Calculated properties

Compound  System  Theory  Remark  Result
otherwise H-covered Si(110)  reaction PH3(g) → PH2* + H* (dissociative adsorption) at two bonded surface atoms (bare Si and bare Si), 1.25 nm² cell  transition-state theory on RPBE//r2SCAN+rVV10  r2SCAN+rVV10 missed its lab check on barriers  log₁₀ of the rate of crossing the barrier from the gas, per free site, in s⁻¹, at p = 1 Torr and T = 400 °C 1.2; log₁₀ of the rate of crossing the barrier from the gas, per free site, in s⁻¹, at p = 1 Torr and T = 600 °C 1.4; log₁₀ of the rate of crossing the barrier from the gas, per free site, in s⁻¹, at p = 1 Torr and T = 800 °C 1.6; log₁₀ of the rate of crossing the barrier from the gas, per free site, in s⁻¹, at p = 1 Torr and T = 1000 °C 1.8; log10[k(400 °C)/s⁻¹], starting from the adsorbed state 9.3; log10[k(600 °C)/s⁻¹], starting from the adsorbed state 10.1
F-covered α-cristobalite SiO<sub>2</sub>(101), 4.9 F per nm²  ligand transfer F* + SiCl3(CH3) → Cl* + SiFCl2(CH3), which hands Cl to a top Si atom (originally bonded to 3 O and 1 F), 1.63 nm² supercell  transition-state theory on rev-vdW-DF2//r2SCAN+rVV10  r2SCAN+rVV10 missed its lab check on barriers  log10 of the rate per vacant site in s⁻¹ for barrier crossing from the gas phase, 1 Torr and 150 °C -20.0; log10 of the rate per vacant site in s⁻¹ for barrier crossing from the gas phase, 1 Torr and 250 °C -16.1; log10 of the rate per vacant site in s⁻¹ for barrier crossing from the gas phase, 1 Torr and 350 °C -13.4; log10 of the kinetic constant in s⁻¹ for the adsorbed molecule passing over the barrier at 150 °C -11.8; log10 of the kinetic constant in s⁻¹ for the adsorbed molecule passing over the barrier at 250 °C -7.3; log10 of the kinetic constant in s⁻¹ for the adsorbed molecule passing over the barrier at 350 °C -4.3
clean Ge-terminated Si(001)-(2×1) (three Ge layers)  reaction SiHCl3(g) → SiHCl2* + Cl* (dissociative adsorption; the two halves go to the two atoms of one dimer) at whichever two nearby dimer atoms give the lowest path (bare Ge and bare Ge), 2.36 nm² supercell  transition-state theory on HSE06-D3(BJ)//r2SCAN+rVV10  r2SCAN+rVV10 missed its lab check on barriers  log₁₀ of the rate of crossing the barrier from the gas, per free site, in s⁻¹, at p = 1 Torr and T = 400 °C 1.4; log₁₀ of the rate of crossing the barrier from the gas, per free site, in s⁻¹, at p = 1 Torr and T = 600 °C 1.3; log₁₀ of the rate of crossing the barrier from the gas, per free site, in s⁻¹, at p = 1 Torr and T = 800 °C 1.3; log₁₀ of the rate of crossing the barrier from the gas, per free site, in s⁻¹, at p = 1 Torr and T = 1000 °C 1.3; log10[k(400 °C)/s⁻¹], starting from the adsorbed state 8.6; log10[k(600 °C)/s⁻¹], starting from the adsorbed state 9.3
stepped 4H-SiC(0001) surface with bilayer steps, H-terminated except at the reaction site  reaction SiH2(g) + CH3* → CH2(SiH3)* (insertion in a surface bond) at a surface C atom at a step's edge, neighbouring C site occupied by H, cell area 2.62 nm²  transition-state theory on HSE06-D3(BJ)//r2SCAN+rVV10  not checked against measurements; a structure isn't fully relaxed  log₁₀ of the rate of crossing the barrier from the gas, per free site, in s⁻¹, at p = 1 Torr and T = 1100 °C 1.1; log₁₀ of the rate of crossing the barrier from the gas, per free site, in s⁻¹, at p = 1 Torr and T = 1350 °C 1.4; log₁₀ of the rate of crossing the barrier from the gas, per free site, in s⁻¹, at p = 1 Torr and T = 1600 °C 1.7